DFT results

Within DFT (r2SCAN), rocksalt LaS [Fm-3m, no. 225] (remark: without LO-TO splitting) is found to have a maximum zone-center phonon frequency (no LO-TO splitting) of 258 cm⁻¹. Within DFT (r2SCAN), HgAgS [Cmcm, no. 63] (remark: doubtful: it relaxed to a cell whose proportions differ from the given one's by over 8%) is found to have a cell volume per atom of 26.1 Å³/atom. D022 Al<sub>3</sub>V (under uniaxial strain of +1.5% in the [110] direction) was studied in DFT (PBEsol), where its ⟨v<sub>F</sub>⟩ equals 2.103 10⁵ m/s, its ΔE vs. the undeformed cell equals 2.914 meV per atom and its uniaxial stress σ (positive in tension) equals 4.216 GPa. Experimentally, CdS (P63mc) at ambient pressure has a band gap of 2.4 eV (295 K). wurtzite CdS (4 GPa) was studied in hybrid DFT (HSE06), where its calculated direct gap E<sub>g</sub>,dir equals 2.140 eV.